DFT results

We ran rev-vdW-DF2//r²SCAN+rVV10 on the reaction OH* + PhCOOH → C7H5O2* + H2O (PhCOOH = benzoic acid) on amorphous Al2O3 with 7.2 OH per nm² (1.11 nm² cell) (remark: not checked against measurements; one patch of a glass that a learned potential made; other bonds change too; the slab has a lower form) and found that its reaction energy including product desorption, relative to the separated reactants is -0.65 eV and its E$_{des}$ of the gaseous product is 0.42 eV. When the SiH$_2$I$_2$* → SiH$_2$I* + I* step on the Si-terminated IrSi(011) slab (axes b < a < c) is calculated with optB88-vdW//rev-vdW-DF2 (remark: not checked against measurements), the reaction energy E$_{rxn}$, non-interacting separate adsorbates is -1.77 eV. We ran optB88-vdW//rev-vdW-DF2 on the elementary step CNH$_2$* → NH$_2$* + C* on Al$_3$Ta(110) with Al termination (remark: not checked against measurements) and found that its reaction energy E$_{rxn}$, non-interacting separate adsorbates is -0.75 eV. When the reaction Si-H* + PH3 → Si-PH2* + H2 on H-terminated Si(100)-(2×1), one H per surface dimer atom (1.18 nm² surface unit cell) is calculated with rev-vdW-DF2//r²SCAN+rVV10 (remark: not checked against measurements), the reaction energy before product desorption, relative to the separated reactants is -0.35 eV, the reaction energy including product desorption, relative to the separated reactants is -0.31 eV and the E$_{des}$ of the gaseous product is 0.04 eV. We ran rev-vdW-DF2 on the elementary step Al(CH$_3$)$_3$* + * → Al(CH$_3$)$_2$* + CH$_3$* on Mo(111) (remark: this method puts whole depositions too far uphill) and found that its reaction energy E$_{rxn}$, non-interacting separate adsorbates is 0.03 eV. When the reaction Al(CH3CH(CH2)CH3)2F* → Al(CH3CH(CH2)CH3)F* + CH3CH(CH2)CH3* on Al/Co-terminated CoAl(110) is calculated with RPBE//rev-vdW-DF2 (remark: this method puts whole depositions too far uphill), the reaction energy E$_{rxn}$, non-interacting separate adsorbates is -0.63 eV. We ran RPBE//rev-vdW-DF2 on the reaction Ta(NH2)Cl3* → Ta(HCl)(NH)Cl2* on N-terminated ε-TaN(10-11) (remark: this method puts whole depositions too far uphill) and found that its reaction energy E$_{rxn}$, non-interacting separate adsorbates is 0.87 eV. When the reaction (CH3)3CNH2* → CH3C(CH2)(CH3)NH2* + H* on N/Ti-terminated TiN(100) is calculated with optB88-vdW//rev-vdW-DF2 (remark: not checked against measurements), the reaction energy E$_{rxn}$, non-interacting separate adsorbates is 0.79 eV.